DFT results

Crystal  Case  Functional  Remark  Removal energy of the most easily removed site found, with surface species providing any ligands [eV]
HBr-dosed m-WO3(001), initially clean, at an uptake of 3.7 HBr nm⁻²  removal of one surface atom as H2O(g), 1.08 nm² surface cell  HSE06//r2SCAN+rVV10  not checked against measurements; an upper bound  1.93
clean W(110) surface after uptake of 10.6 I atoms/nm²  removal of one surface atom as WI5(g), 0.85 nm² surface cell  RPBE//r2SCAN+rVV10  not checked against measurements; a rebuilt layer, which a real surface needn't reach; an upper bound  -0.64
(11-20) face of 4H-SiC, initially bare, after uptake of 22.4 F per square nanometre  removal of one surface atom as CF4(g), 1.07 nm² surface cell  r2SCAN+rVV10  not checked against measurements; a rebuilt layer, which a real surface needn't reach; an upper bound  8.80
fluorinated anatase TiO2(001) with 4.7 terminal F per nm², after replacement of 3.1 O per nm² by 2 F each  removal of one surface atom as TiF4(g), 1.28 nm² surface cell  HSE06//r2SCAN+rVV10  not checked against measurements; a rebuilt layer, which a real surface needn't reach; an upper bound  2.64
F-terminated Si(111) (one F per top Si atom) with 10.4 F per nm² additionally adsorbed  removal of one surface atom as SiF4(g), 1.15 nm² surface cell  RPBE//r2SCAN+rVV10  not checked against measurements; a rebuilt layer, which a real surface needn't reach; an upper bound  -0.55
rearranged form of bare monoclinic ZrO2(001), after adsorbing 5.6 HBr per nm²  removal of one surface atom as H2O(g), 1.07 nm² cell  HSE06//r2SCAN+rVV10  not checked against measurements; a rebuilt layer, which a real surface needn't reach; an upper bound  1.15
H-terminated Ge(110) (one H per top Ge atom) with 8.8 H per nm² additionally adsorbed  removal of one surface atom as GeH4(g), 1.36 nm² surface cell  r2SCAN+rVV10  not checked against measurements; a rebuilt layer, which a real surface needn't reach; an upper bound  1.36
C54-type TiSi2(001), clean and reconstructed, after O adsorption at 11.5 nm⁻²  removal of one surface atom as TiO2(g), 1.57 nm² surface cell  r2SCAN+rVV10  not checked against measurements; a rebuilt layer, which a real surface needn't reach; an upper bound; r2SCAN+rVV10's magnetism here may be an artefact  7.95
clean InP(110) surface after uptake of 10.9 H atoms/nm²  removal of one surface atom as PH3(g), 1.47 nm² surface cell  rev-vdW-DF2//r2SCAN+rVV10  not checked against measurements; a rebuilt layer, which a real surface needn't reach; an upper bound  0.61
cubic TaN(100), initially unterminated, after 5.2 N/nm² were exchanged for 2 O each  removal of one surface atom as NO(g), 0.77 nm² surface cell  r2SCAN+rVV10  not checked against measurements; a rebuilt layer, which a real surface needn't reach; an upper bound; r2SCAN+rVV10's magnetism here may be an artefact; the slab may be too thin; the starting surface has a lower form  8.86
clean ZrN(100) surface after uptake of 7.2 F atoms/nm²  removal of one surface atom as NF3(g), 0.84 nm² surface cell  rev-vdW-DF2//r2SCAN+rVV10  not checked against measurements; an upper bound  15.03
initially bare amorphous Al2O3, after adsorbing 7.2 HCl per nm²  removal of one surface atom as H2O(g), 1.11 nm² cell  HSE06//r2SCAN+rVV10  not checked against measurements; a rebuilt layer, which a real surface needn't reach; an upper bound; one patch of a glass that a learned potential made  0.91
initially bare Ir(111), after adsorbing 5.2 O per nm²  removal of one surface atom as Ir(g), 0.76 nm² cell  RPBE//r2SCAN+rVV10  not checked against measurements; an upper bound  7.18
clean Rh(100) surface after uptake of 0.9 N atoms/nm²  removal of one surface atom as Rh(g), 1.15 nm² surface cell  rev-vdW-DF2//r2SCAN+rVV10  not checked against measurements; an upper bound  6.68
clean Al(100) surface after uptake of 9.4 S atoms/nm²  removal of one surface atom as Al(g), 1.27 nm² surface cell  r2SCAN+rVV10  not checked against measurements; a rebuilt layer, which a real surface needn't reach; an upper bound  3.68
clean GaAs(110) surface after uptake of 13.3 O atoms/nm²  removal of one surface atom as AsO(g), 1.35 nm² surface cell  rev-vdW-DF2//r2SCAN+rVV10  not checked against measurements; a rebuilt layer, which a real surface needn't reach; an upper bound  4.36